With r²SCAN+rVV10, we obtain for the etch step (*O)3SiF + CF4(g) → (*O)2SiF2 + *OCF3 (CF4 breaking the Si-O back bond) on a-SiO2 with 4.1 F atoms/nm² (at the silicon atom that originally has one 1.56 Å Si-F bond and 1.61, 1.62 and 1.64 Å Si-O bonds, losing the 1.64 Å bond, 1.45 nm² per cell) (remark: one edge is a state of the slab's back; one patch of a glass that a learned potential made; one site of one small amorphous model; the surface is metastable, as it has a lower form) a calculated Eg of the thin slab before reaction, surface states included of 6.49 eV, a calculated band gap of the thin slab at the transition state, including surface states of 2.20 eV and a calculated band gap of the thin slab with adsorbed products, including surface states of 6.63 eV.
Calculations on the etch step (*N)2(*NH)SiCl + H2O(g) → (*N)2(*NH)Si(OH) + HCl(g) (H2O replacing Cl) on (0001)-oriented β-Si3N4 covered by NH2 and NH species at respective areal densities of 6.0 and 6.0 per nm² (in-plane cell area of 1.50 nm²) with r²SCAN+rVV10 (remark: the saddle may be that of another motion) yield a calculated band gap of the thin slab at the transition state, including surface states of 2.78 eV.
With r²SCAN+rVV10, we obtain for the etch step (*Si)(*SiH)2SiH + F2(g) → (*Si)(*SiH)SiHF + *SiHF (F2 breaking the Si-Si chain bond) on Si(110) with a monolayer of H (one on each outermost Si atom) (in-plane cell area of 1.25 nm²) (remark: its k-points omit Γ, so the gap may be too wide; the molecule's second half may instead land elsewhere or escape) a calculated band gap of the thin slab with adsorbed products, including surface states of 2.05 eV.
With HSE06-D3(BJ)//r²SCAN+rVV10, we obtain for the etch step Br2(g) → Br (on a further Ge) + Br (on the site's own Ge), with the surface's Ge-Ge and Ge-Ge parted, and Ge-H formed (the first reaction of Br2 near the Ge-Ge chain bond of (*Ge)(*GeH)2GeH) on Ge(110) with a monolayer of H (one on each outermost Ge atom) (in-plane cell area of 1.36 nm²) (remark: its k-points omit Γ, so the gap may be too wide) a calculated Eg of the thin slab before reaction, surface states included of 2.47 eV, a highest occupied level of the slab relative to the vacuum level before reaction of -5.14 eV, a pre-reaction lowest unoccupied energy level of the slab with respect to vacuum of -2.67 eV, a calculated band gap of the thin slab at the transition state, including surface states of 1.60 eV and a calculated band gap of the thin slab with adsorbed products, including surface states of 1.62 eV.
With HSE06-D3(BJ)//r²SCAN+rVV10, we obtain for the etch step (*Ge)2(*SiCl)GeCl → (*Ge)2GeCl2 + *Si (Cl moving from its neighbour; once the site has reacted with 1 Cl2) on bare Si0.5Ge0.5(100), with buckled dimers (p(2×2)) (1.22 nm² cell) (remark: its k-points omit Γ, so the gap may be too wide; one random arrangement of the alloy) a calculated Eg of the thin slab before reaction, surface states included of 1.05 eV, a highest occupied level of the slab relative to the vacuum level before reaction of -5.85 eV, a pre-reaction lowest unoccupied energy level of the slab with respect to vacuum of -4.80 eV and a calculated band gap of the thin slab at the transition state, including surface states of 1.03 eV.
Calculations on the etch step (*NH)2(*O)Si(OH) + HF(g) + H2O(g) → (*NH)2(*O)SiF + H2O(g) + H2O(g) (HF replacing OH, with H2O as the proton's relay) on amorphous Si2N2O with surface concentrations [NH2] = 1.7 nm⁻², [OH] = 3.4 nm⁻² and [NH] = 3.4 nm⁻² (fourfold-coordinated Si, initially 1.62/1.66 Å from its O neighbors and 1.70/1.73 Å from its N neighbors, 1.62 Å bond dissociates, 1.18 nm² simulation cell) with HSE06-D3(BJ)//r²SCAN+rVV10 (remark: its edge-sharing tetrahedra may be unusually reactive; one patch of a glass that a learned potential made; one site of one small amorphous model; the surface is metastable, as it has a lower form) yield a calculated thin-slab band gap including surface states after the reaction step and removal of any gaseous product of 5.19 eV, a top of the slab's occupied states relative to vacuum at the end of the step, with any evolved gas removed of -6.20 eV and a lowest unoccupied energy level of the slab relative to vacuum after the reaction step and removal of any gaseous product of -1.01 eV.